DFT results

rhombohedral Ga3MgMn4 (space group R-3m)
functional: r²SCAN
net spin moment: 1.79 μ_B/atom

rhombohedral BrH2La (space group R-3m)
functional: rev-vdW-DF2
mean atomic volume: 18.5 Å³ per atom

YRu2Cu3 (space group P6/mmm)
functional: r²SCAN
formation enthalpy: 0.00 eV per atom

orthorhombic LaRh4Si4Sm (space group Cmmm), +1% biaxial strain parallel to (010)
functional: CHGNet 0.3.0 (machine-learned potential)
direction-averaged in-plane stress σ_ip (positive for tension): 1.191 GPa